DFT results

compound, symmetry, case, theory, calculated energy gap [eV]
AlBN2, "R-3m, no. 166", -, HSE06, 4.01
Ag2LuScO4, R-3m, -, HSE06, 3.52
K3Au3As2, R-3m, -, HSE06, 1.61
YBiXe2F6, "Fm-3m, no. 225", -, HSE06, 6.02
AgGaSiTe4, "I-4, no. 82", -, HSE06, 1.84
YNi4In, "F-43m, no. 216", -, r2SCAN, 0.00
Ba4Sb2O, "I4mm, no. 107", -, HSE06, 1.17
RbMoO3F, "P2/m, no. 10", -, LDA, 3.14
Tl2SrO2, "P-3m1, no. 164", -, HSE06, 2.49
Ti2Re, "P-3m1, no. 164", -, r2SCAN, 0.00
Y2TiSiO7, "Cm, no. 8", -, r2SCAN, 4.83
ZnBeSi2O6, "R-3, no. 148", -, HSE06, 6.09
PbBeGeO4, "Cm, no. 8", -, DD-r2SCANH with spin-orbit coupling, 5.89
Li2ScP2, P-3m1, -, r2SCAN, 0.00
ordered LiSn0.5Si0.5S2, "I-42m, no. 121", start: r²SCAN, GW (G0W0 from r2SCAN), 2.88
PbAs2Te4, "R-3m, no. 166", -, r2SCAN+rVV10, 0.76